DFT results

| Compound | Symmetry | Functional | Closest Si–O contact distance [angstrom] | Closest Y–O contact distance [angstrom] | Closest Na–O contact distance [angstrom] | Closest Y–F contact distance [angstrom] |
|---|---|---|---|---|---|---|
| Na5Y4Si4O16F | I-4 | DFT-r2SCAN | 1.62 | 2.26 | 2.33 | 2.50 |